Calculated properties

r2SCAN gives a Ga atom (neighbours O at 1.79, 1.82 and 1.82 Å; nearest metal Ga at 3.27 Å; 1.83 Å from the defect) at an O vacancy (charge +1; the missing O was bonded to 2 Ga and 1 Zn; nearest metals Ga at 1.7 Å, Ga at 1.8 Å, Zn at 3.3 Å, Ga at 3.9 Å and In at 3.9 Å) in a-InGaZnO4 (low density, 5.24 g/cc) (remark: a learned potential made the glass; this form is never the stable one in HSE06) an atomic s spin population ρs in the PAW sphere of 0.017 electrons, a p-orbital spin population in the atom's PAW sphere of 0.032 electrons and a d-orbital spin population in the atom's PAW sphere of 0.011 electrons.

r2SCAN gives an In atom (neighbours O at 2.07, 2.14, 2.24, 2.24, 2.26 and 2.33 Å; nearest metal In at 3.20 Å; 5.22 Å from the defect) at an O vacancy (charge +1; the missing O was bonded to 3 In; nearest metals In at 2.0 Å, In at 2.1 Å, In at 2.5 Å, In at 3.4 Å and In at 3.7 Å) in In2O3 in the amorphous state (remark: a learned potential made the glass; this form is never the stable one in HSE06) an atomic s spin population ρs in the PAW sphere of 0.002 electrons, a p-orbital spin population in the atom's PAW sphere of 0.001 electrons and a d-orbital spin population in the atom's PAW sphere of 0.001 electrons.

r2SCAN gives a Zn atom (neighbours O at 1.89, 1.99, 2.06 and 2.09 Å; nearest metal In at 2.99 Å; 3.25 Å from the defect) at an O vacancy holding two H (charge +1; as two H on metals; the missing O was bonded to 2 In and 2 Zn; nearest metals Zn at 1.8 Å, Zn at 2.4 Å, In at 2.5 Å, In at 2.6 Å and Zn at 2.7 Å) in a-In-Zn-O (cation ratio In:Zn = 1:3) (remark: a learned potential made the glass; the structure isn't a minimum in HSE06; this form is never the stable one in HSE06) an atomic s spin population ρs in the PAW sphere of -0.001 electrons, a p-orbital spin population in the atom's PAW sphere of -0.002 electrons and a d-orbital spin population in the atom's PAW sphere of 0.004 electrons.

HSE06 on r²SCAN geometries gives a Zn atom (neighbours O at 1.93, 1.95 and 2.09 Å; nearest metal Ga at 2.68 Å; 4.52 Å from the defect) at an O vacancy holding one H (charge 0; as H on metal; the missing O was bonded to 1 Ga and 3 Zn; nearest metals Ga at 1.8 Å, Zn at 2.0 Å, Zn at 2.0 Å, Zn at 2.6 Å and In at 3.3 Å) in amorphous In-Ga-Zn oxide (In:Ga:Zn = 1:3:6) (remark: a learned potential made the glass; this form is never the stable one in HSE06) an atomic s spin population ρs in the PAW sphere of 0.014 electrons, a p-orbital spin population in the atom's PAW sphere of 0.032 electrons and a d-orbital spin population in the atom's PAW sphere of 0.030 electrons.

HSE06 on r²SCAN geometries gives an H atom (neighbours Ga at 1.69 Å (which has 4 O), Ga at 1.72 Å (3 O); nearest O at 2.54 and 2.59 Å) at an O vacancy holding one H (charge 0; as H on metal; the missing O was bonded to 3 Ga; nearest metals Ga at 1.6 Å, Ga at 2.0 Å, Ga at 2.1 Å, Ga at 3.3 Å and Ga at 3.4 Å) in Ga2O3 in the amorphous state (remark: a learned potential made the glass; this form is never the stable one in HSE06) an atomic s spin population ρs in the PAW sphere of 0.026 electrons.

LAK on r²SCAN geometries predicts that a Ga atom (neighbours O at 1.81, 1.84, 1.86 and 1.86 Å; nearest metal Zn at 3.12 Å; 4.67 Å from the defect) at an O vacancy (charge +1; the missing O was bonded to 2 Ga and 1 Zn; nearest metals Zn at 1.6 Å, Ga at 1.7 Å, Ga at 3.1 Å, Ga at 3.3 Å and Ga at 3.3 Å) in a-Ga-Zn-O (cation ratio Ga:Zn = 2:1) (remark: a learned potential made the glass; this form is never the stable one in HSE06) has an atomic s spin population ρs in the PAW sphere of 0.002 electrons, a p-orbital spin population in the atom's PAW sphere of 0.002 electrons and a d-orbital spin population in the atom's PAW sphere of 0.001 electrons.

LAK on r²SCAN geometries gives an In atom (neighbours O at 2.03, 2.07, 2.11 and 2.13 Å; nearest metal Ga at 3.25 Å; 2.49 Å from the defect) at an O vacancy (charge +1; the missing O was bonded to 4 In; nearest metals In at 2.2 Å, In at 2.3 Å, In at 2.5 Å, In at 2.7 Å and Ga at 3.3 Å) in amorphous In-Ga-Zn oxide (In:Ga:Zn = 4:1:1) (remark: a learned potential made the glass; it may ionize in a larger cell; this form is never the stable one in HSE06) an atomic s spin population ρs in the PAW sphere of 0.004 electrons, a p-orbital spin population in the atom's PAW sphere of -0.002 electrons and a d-orbital spin population in the atom's PAW sphere of 0.000 electrons.

LAK on r²SCAN geometries predicts that an In atom (neighbours O at 2.10, 2.11, 2.14, 2.19 and 2.21 Å; nearest metal Ga at 3.02 Å; 6.35 Å from the defect) at interstitial H (charge 0; as H on metal; nearest metals Zn at 1.7 Å, Zn at 2.6 Å, Ga at 2.9 Å, Ga at 3.2 Å and Zn at 3.3 Å) in amorphous InGaZnO_x (In/Ga/Zn molar ratio 1/2/1) (remark: a learned potential made the glass; the structure isn't a minimum in HSE06; this form is never the stable one in HSE06) has an atomic s spin population ρs in the PAW sphere of 0.001 electrons, a p-orbital spin population in the atom's PAW sphere of 0.001 electrons and a d-orbital spin population in the atom's PAW sphere of 0.000 electrons.